Calculated properties

| Compound | Space group | System | Functional | Remark | εs |
|---|---|---|---|---|---|
| InMgO6SiY | R3 | - | DFT (PBEsol) | - | 37.5 |
| Cl4Cu2Zn | I-42m | at 16 GPa | r2SCAN meta-GGA | - | 6.1 |
| NaCa2PO | P4/mmm | - | DFT (PBEsol) | doubtful | 28.1 |
| AuBr3Rb4 | Cmmm | - | r2SCAN+D4 | - | 5.0 |
| Cl2Li4O | I4/mmm | - | r2SCAN+D3(BJ)-ATM | - | 15.3 |
| GeLi2SeTe | P2_1/m | - | DFT (PBEsol) | doubtful | 15.9 |
| Ga2TaSbO8 | Cmmm | - | DFT (PBEsol) | - | 27.6 |
| Bi2Ca4O | I4/mmm | +1.5% shear strain between [100] and [001] | r2SCAN meta-GGA | - | 33.2 |
| As3Cl2ISr6 | C2/m | - | DFT (PBEsol) | - | 15.8 |
| Ga2SeTe2 | Cm | - | DFT (PBEsol) | doubtful | 13.6 |
| Cs2AgBiCl6 double perovskite | Fm-3m | -2.4% biaxial strain in the (001) plane | r2SCAN meta-GGA | - | 11.1 |
| CaIInO6 | P312 | - | r2SCAN+D3(BJ)-ATM | - | 9.1 |
| AsBiCaMg2 | P3m1 | - | DFT (PBEsol) | doubtful | 18.6 |
| rubidium hydrosulfide | Cmcm | - | r2SCAN meta-GGA | - | 5.7 |
| BaCaSn2Te4 | P2/m | - | DFT (PBEsol) | doubtful | 39.3 |
| calcium hexafluorosilicate | Fm-3m | - | DFT-LDA | - | 4.3 |
| Cl6RbSn2Tl | R3 | - | r2SCAN meta-GGA | doubtful: it relaxed to a cell whose proportions differ from the given one's by over 8% | 10.5 |
| LiNaTe | Pnma | - | r2SCAN meta-GGA | - | 10.1 |
| Sr2TeH2 | I4/mmm | - | DFT (PBEsol) | - | 12.9 |
| Li2SrSe2 | P-3m1 | - | DFT (PBEsol) | - | 9.4 |
| Cd2S5SeZn4 | P1 | +1% uniaxial strain along [001] | r2SCAN meta-GGA | - | 9.1 |
| BaMg5P4 | P-3m1 | - | DFT (PBEsol) | - | 19.4 |
| NaLiSrSiO4 | I-4 | -2% biaxial strain in the (001) plane | DFT (PBEsol) | - | 9.9 |
| NaYSSe | R3m | - | DFT (PBEsol) | - | 13.7 |